substrate-free Hf0.5Zr0.5O2 film with a thickness of 3 cation layers, cut parallel to the (111) plane of the polar Pca21 crystal, polarization along c, alternating Hf and Zr planes, 4 O per 45 Å² cell on each surface replaced by 2 F each; r²SCAN+rVV10 (remark: not checked against measurements; it may have no barrier to the lower form; only metastable; the k-mesh can miss a band edge); electron affinity (EA) based on the bulk conduction band edge, on the face with positive polarisation charge 4.62 eV; χ (bulk CBM, P⁻ surface) 4.45 eV
a free-standing (101) film of 5 cation layers cut from tetragonal (P42/nmc) ZrO2, indexed on a 3.6 × 3.6 × 5.2 Å cell, with 1 HF taken up on each face per 45 Å² cell; r²SCAN+rVV10 (remark: not checked against measurements; sensitive to the arrangement of H; the k-mesh can miss a band edge); average bulk-based EA of the two surfaces 3.24 eV